Computed values

r2SCAN+rVV10 predicts that an unsupported 6-cation-layer (010) slab cleaved from ferroelectric o-ZrO₂ (Pca21) (Ps ∥ c, 2×1 supercell, clean faces, 1 Ge-for-Zr substitution(s) per 54 Å², located in the surface cation layer) (remark: not checked against measurements) has a solution energy (rutile GeO₂ consumed, monoclinic ZrO₂ formed) of -0.188 eV per Ge and a change in vacuum-level offset upon doping (face nearer the dopants minus far face) of -0.19 eV.